## CH<sub>3</sub>C(CH<sub>3</sub>)NCCH<sub>3</sub> adsorbate on Al/Cu-terminated θ-phase CuAl<sub>2</sub>(101)
rev-vdW-DF2 results
net Bader charge on the adsorbate: -1.14 e
work function change on adsorption (one adsorbate per 1.41 nm²): -0.69 eV
highest harmonic wavenumber of the adsorbate: 3030 cm-1

## individual Pt atom on the (0001) surface of Zn
transition-state theory on PBEsol results
remark: the same calculation in r2SCAN+rVV10 missed its lab check on barriers; the adatom is metastable, as it's lower once it enters or rearranges the surface; the prefactor is assumed, and may be tenfold off
rate per path of exchange with a surface atom (25 °C): 25000 s⁻¹
rate per path of exchange with a surface atom (100 °C): 1.5e+06 s⁻¹
rate per path of exchange with a surface atom (250 °C): 1.8e+08 s⁻¹
rate per path of exchange with a surface atom (400 °C): 2.7e+09 s⁻¹

## bare GaAs(111)B-(2×2), reaction Ga(C2H5)3(g) → Ga(C2H5)2* + C2H5* (dissociative adsorption) at two atoms of one trimer (bare As and bare As), 1.66 nm² simulation cell
r2SCAN+rVV10 results
remark: this method missed its lab check on barriers; other bonds change too
reverse barrier: 0.77 eV

## rutile (TiO<sub>2</sub>), ruthenium-on-titanium substitution (RuTi), charge +2, spin 1, about C2 symmetry, nucleus: Ti with 6 O at 1.89 to 2.13 Å, 3.66 Å from the atom with the most spin, mean of 2 alike
DD-PBE0 on HSE06 geometries results
remark: hardly checked against measurements for such a metal
isotropic ⁴⁷Ti hyperfine coupling a: -1.33 MHz
axial ⁴⁷Ti hyperfine coupling b (A∥ = a + 2b): -0.25 MHz

## amorphous SiO2 with 4.1 OH per nm², band of the C-C stretch of CH bonded to two C (mixed with the bend of CH bonded to two C; the 3rd highest in wavenumber of 4 such; one mode per cell) at the reacting site after the step O-H* + SiPh(OMe)3 → O-SiPh(OMe)2* + MeOH, 1.5 nm² cell
GGA-PBEsol results
remark: not checked against measurements; one small patch, and a learned potential made the glass; the product may have lower forms; rough, from few k-points
infrared intensity (per cell, summed over both in-plane directions): 2.4 km/mol

## initially bare α-MoO<sub>3</sub>(010) slab carrying 3.1 adsorbed HBr per nm², removal of one surface atom as H2O(g), in-plane supercell area: 1.29 nm2
RPBE//r2SCAN+rVV10 results
remark: not checked against measurements; a rebuilt layer, which a real surface needn't reach; an upper bound; the slab may be too thin
removal energy (at the easiest site found, with any ligands taken from the surface): 0.47 eV

## diamond cubic Si, chlorine interstitial (Cl<sub>i</sub>), charge 0, spin 1/2, about C2 symmetry, nucleus: Si with 4 Si at 2.35 to 2.36 Å, 3.25 Å from the atom with the most spin, mean of 2 alike
HSE results
remark: the cell is far too small for this state; sensitive to the k-mesh; the isotropic part lacks core polarization
principal ²⁹Si hyperfine value (smallest in size): -16.5 MHz
principal ²⁹Si hyperfine value (middle in size): -17.5 MHz
principal ²⁹Si hyperfine value (largest in size): -18.0 MHz

## MoC in P-6m2, #187, silicon diffusion via vacancies, substituting for Mo, as a complex with a vacant Mo site
r²SCAN results
remark: not checked against measurements; activation energies built on it missed their lab check
migration barrier (within the (001) plane): 2.88 eV
upper bound on the migration barrier (in all three dimensions): 3.57 eV
top of the highest hop in which the guest moves (above the lowest guest-vacancy pair): 0.79 eV

## β-Si<sub>3</sub>N<sub>4</sub> in P6<sub>3</sub>/m, #176, carbon-on-silicon substitution adjacent to a germanium-on-silicon substitution (CSi–GeSi), charge -1, spin 1/2, about C1 symmetry, nucleus: Si with 4 N at 1.73 to 1.75 Å, 2.71 Å from the atom with the most spin
r2SCAN on HSE06 geometries results
net spin on the atom (in its Voronoi cell): 0.016 electrons

## H<sub>2</sub>O(ads) → OH(ads) + H(ads) on acetylacetonate-covered Rh(111) (1.9 ligands/nm²), 1.57 nm² cell, acac: acetylacetonate
harmonic transition-state theory on optB88-vdW//rev-vdW-DF2 results
remark: the same calculation in rev-vdW-DF2 missed its lab check on clean surfaces' barriers
log10 of the forward rate constant in s⁻¹ (200 °C): 3.7
log10 of the forward rate constant in s⁻¹ (300 °C): 5.3
log10 of the forward rate constant in s⁻¹ (400 °C): 6.5
log10 of the backward rate constant in s⁻¹ (300 °C, per site at unit coverages): 7.1

## amorphous phase of In-Ga-Zn-O with 10:1:1 cation stoichiometry, O atom (bonded to 4 In at 2.09 to 2.39 Å), sample 7, generated by quenching, no defect introduced
r²SCAN results
remark: such values missed their lab check; a learned potential made the glass
quadrupole coupling C_Q of ¹⁷O: -1.84 MHz
field-gradient asymmetry η: 0.43

## amorphous In-Ga mixed oxide with a molar In-to-Ga ratio of 1:2, In atom (neighbours O at 2.06, 2.15, 2.18, 2.19, 2.20 and 2.29 Å; nearest metal Ga at 3.00 Å; 3.15 Å from the defect) at interstitial H (charge +1; as a hydroxyl; nearest metals Ga at 2.5 Å, Ga at 2.6 Å, Ga at 2.8 Å, Ga at 2.9 Å and In at 3.1 Å)
HSE06 ΔSCF on r2SCAN geometries results
remark: not checked against measurements; a learned potential made the glass; includes a lasting rearrangement of the glass; without the cell's charged background, about 0.2 eV higher per unit of positive charge
core-level In 3d binding-energy shift (relative to its element's mean in the defect-free film): -0.20 eV

## amorphous Si2N2O with 1.7 NH2, 3.4 OH and 3.4 NH per nm², etch step (*O)2Si(OH)2 + H2O(g) → (*O)Si(OH)3 + *OH (H2O breaking the Si-O back bond, with a neighbouring group of the surface as the proton's relay; once the site has reacted with 1 H2O), at the Si that starts bonded to O at 1.60, O at 1.63, O at 1.63 and O at 1.63 Å, whose 1.63 Å bond breaks, 1.18 nm² cell
rev-vdW-DF2//r2SCAN+rVV10 results
remark: r2SCAN+rVV10 missed its lab check on barriers; its edge-sharing tetrahedra may be unusually reactive; one patch of a glass that a learned potential made; one site of one small amorphous model; the surface is metastable, as it has a lower form
activation barrier (from the adsorbed state): 1.06 eV
transition-state energy (relative to the separated reactants): 0.30 eV
reverse barrier (from an intermediate): 0.93 eV
overall barrier (largest rise from any state to a later one): 1.06 eV

## bixbyite In<sub>2</sub>O<sub>3</sub> in Ia-3, #206, iridium-on-indium substitution (IrIn), S = 3/2 center of charge +3 and roughly S<sub>6</sub> symmetry, on the In site coordinated by 6 O at 2.18 Å on average
PBEsol on HSE06 geometries results
net spin on all the In atoms: 0.09 electrons
net spin on all the Ir atoms: 1.35 electrons
net spin on all the O atoms: 1.56 electrons

## hafnon (HfSiO<sub>4</sub>), silicon on the hafnium site adjacent to silicon on the hafnium site (SiHf–SiHf), charge +2, spin 1, about C1 symmetry, nucleus: Si with 4 O at 1.60 to 1.70 Å, 1.7 Å from the atom with the most spin
HSE results
remark: the isotropic part lacks core polarization
isotropic ²⁹Si hyperfine coupling a: 16.5 MHz
axial ²⁹Si hyperfine coupling b (A∥ = a + 2b): -0.47 MHz

## TaN in Fm-3m, free-standing 0.78 nm diameter [110] nanowire, 14 atoms per repeat, as Ta7N7
r²SCAN results
remark: magnetic here, unlike the bulk, perhaps spuriously
largest atomic magnetic moment: 0.41 μB
lowest atomic magnetic moment (negative if opposed to the largest): -0.02 μB
net sum of the atomic magnetic moments (per 14-atom cell): 0.86 μB

## 4H-SiC in P6<sub>3</sub>mc, #186, carbon self-interstitial adjacent to a carbon self-interstitial (C<sub>i</sub>–C<sub>i</sub>), spin-polarized, total moment 0 μB at charge state +2 and 1 μB at charge state +1
HSE results
remark: such values missed their lab check
emission width at 0 K (electron capture at charge +2): 0.58 eV

## rhombohedral AlLaO<sub>3</sub>, calcium-on-aluminum substitution (CaAl)
DD-RSH-CAM results
remark: a charge may not be stable; this method missed its lab check on levels
emission width at 300 K (electron capture at charge 0): 0.83 eV

## ZnInGaO4 in R3m, B on In's site, ordered model, charge +3, 1 unpaired electron, B relaxed off the site, no free-carrier scattering, 1e20 defects/cm³
r2SCAN + T-matrix and Boltzmann transport results
remark: this method missed its lab check on dopants that give free carriers; the defect's scattering is probably a little low; leaves out scattering by the defect's spin or reorientation; the real, disordered material conducts heat much less well
mean phonon-defect scattering rate from the force-constant change alone (0.5 THz): 0.27 ns⁻¹
mean phonon-defect scattering rate from the force-constant change alone (1 THz): 4.5 ns⁻¹
mean phonon-defect scattering rate from the force-constant change alone (1.5 THz): 23 ns⁻¹
mean phonon-defect scattering rate from the force-constant change alone (2 THz): 94 ns⁻¹
mean phonon-defect scattering rate from the force-constant change alone (3 THz): 120 ns⁻¹
mean phonon-defect scattering rate from the force-constant change alone (4 THz): 150 ns⁻¹

## amorphous In-Ga oxide (In:Ga = 1:5), O atom (neighbours Ga at 1.82 Å (which has 4 O), Ga at 1.89 Å (4 O), Ga at 2.12 Å (5 O); 2.59 Å from the defect) at an O vacancy (charge 0; the missing O was bonded to 3 Ga; nearest metals Ga at 1.4 Å, Ga at 1.7 Å, Ga at 2.1 Å, Ga at 3.1 Å and Ga at 3.6 Å), 1 eV broadening, energy scale calibrated to ZnO's measured peak
LAK with a full core hole on r2SCAN geometries results
remark: not checked against measurements; a learned potential made the glass
peak cross-section of the O K-edge absorption (1st of 4 peaks): 0.41 Mb
peak cross-section of the O K-edge absorption (2nd of 4 peaks): 1.12 Mb
peak cross-section of the O K-edge absorption (3rd of 4 peaks): 0.68 Mb
peak cross-section of the O K-edge absorption (4th of 4 peaks): 0.59 Mb

## Co at the Rh(111)/TaN(0001) coincidence interface with N-terminated WC-type TaN, one solute atom per 1.00 nm², with TaN strained 1.5% and 1.5% to fit a 16:13 surface-cell match at 13.9° rotation
GGA-PBEsol results
remark: the same calculation in r2SCAN missed its lab check; an idealized interface, with no sites tried inside the TaN; the fracture surfaces are metastable
Rice-Wang change in the work of separation per solute atom (negative if embrittling) (solute on the TaN fracture surface): 0.14 eV

## Al(CH<sub>3</sub>CH(CH<sub>2</sub>)CH<sub>3</sub>)2(Me-amd) on Al/Ru-terminated RuAl(110), Me-amd: N,N'-dimethylacetamidinate
r2SCAN+rVV10//rev-vdW-DF2 results
remark: the same calculation in rev-vdW-DF2 missed its lab check; the slab's lower magnetic state isn't used
adsorption energy (negative if bound): -3.11 eV
formation energy (against Al(s), CH4(g), NH3(g) and H2(g)): 6.53 eV

## interstitial H near the interface of Al2SiO5 on GaN(0001), 3.3 Å into the amorphous Al2SiO5 from interface 2, the N face, (000-1), of GaN against Al2SiO5, bonded to 1 O at charge +1, bonded to 2 Al at charge -1
HSE results
remark: one site in one model; one charge is only metastable; this method missed its lab check; includes rebonding
mass-weighted displacement ΔQ between the charge states (+1/0): 8.6 amu^½ Å

## bare Al(111), surface Al atom (bonded to 9 Al, and to B of the adsorbate; level with the adsorbate-free surface's top heavy atom; one of 2 alike) beside the adsorbed product of the step BH3 → BH2* + H*, coverage 0.91 per nm²
r2SCAN ΔSCF on r2SCAN+rVV10 geometries results
remark: its lab check passed, but had no case like this; the product may have lower forms
core-level Al 2p3/2 binding energy (from the Fermi level, calibrated to one measured line): 72.86 eV
core-level Al 2p3/2 binding-energy shift (relative to the substrate's own line): 0.21 eV
initial-state part of the Al 2p3/2 shift (relative to the substrate's own line): 0.18 eV
final-state (screening) part of the Al 2p3/2 shift (relative to the substrate's own line): 0.03 eV